First-principles data

Calculations on rhombohedral LuGeSe<sub>3</sub> [R-3] with r2SCAN meta-GGA yield an electronic permittivity by r2SCAN of 6.88.

With r2SCAN meta-GGA, we obtain for brownmillerite-type Al<sub>2</sub>Ca<sub>2</sub>O<sub>5</sub> an electronic permittivity by r2SCAN of 3.21.

Calculations on Cs2HgZnF6 [Fm-3m] with r2SCAN meta-GGA yield an electronic permittivity by r2SCAN of 2.82.

With r2SCAN meta-GGA, we obtain for monoclinic IrCsO<sub>4</sub> [C2/c] an electronic permittivity by r2SCAN of 3.48.

Calculations on Sr2LuTaO6 [P21/c] with r2SCAN meta-GGA yield an electronic permittivity by r2SCAN of 4.12.

Calculations on trigonal MgLi<sub>2</sub>O<sub>2</sub> [P-3m1] with r2SCAN meta-GGA yield an electronic permittivity by r2SCAN of 2.88.

Calculations on CaCl2-type PtO<sub>2</sub> with r2SCAN meta-GGA yield an electronic permittivity by r2SCAN of 12.94.

With r2SCAN meta-GGA, we obtain for monoclinic NbTeBr<sub>3</sub> [P2/c] an electronic permittivity by r2SCAN of 6.09.

With r2SCAN meta-GGA, we obtain for trigonal ZrAg<sub>2</sub>Cl<sub>6</sub> [P-31c] an electronic permittivity by r2SCAN of 4.04.

With r2SCAN meta-GGA, we obtain for hexagonal HgPb<sub>2</sub>F<sub>6</sub> [P-62m] an electronic permittivity by r2SCAN of 3.77.

With r2SCAN meta-GGA, we obtain for tetragonal MgSiF<sub>6</sub> [P4<sub>2</sub>nm] an electronic permittivity by r2SCAN of 1.92.

With r2SCAN meta-GGA, we obtain for monoclinic BiLi<sub>2</sub>O<sub>3</sub> [C2] an electronic permittivity by r2SCAN of 5.92.

Calculations on gamma-In<sub>2</sub>Se<sub>3</sub> [P6<sub>1</sub>] with r2SCAN meta-GGA yield an electronic permittivity by r2SCAN of 6.80. In experiments on In2Se3 (phase not stated), the electronic permittivity is 9.53.

With r2SCAN meta-GGA, we obtain for tetragonal AlInCdTe<sub>4</sub> [I-4] an electronic permittivity by r2SCAN of 7.66.

Calculations on rhombohedral YScO<sub>6</sub>H<sub>6</sub> [R-3] with r2SCAN meta-GGA yield an electronic permittivity by r2SCAN of 2.95.

Calculations on galenobismutite (Bi<sub>2</sub>PbS<sub>4</sub>) with r2SCAN meta-GGA yield an electronic permittivity by r2SCAN of 13.31.